Crystal	Case	Functional	Adsorption energy (negative if bound) [eV]
NMe3 adsorbed on bare monoclinic WO3(001)	coverage 0.92 per nm², intact	RPBE-D3//r2SCAN+rVV10	-1.02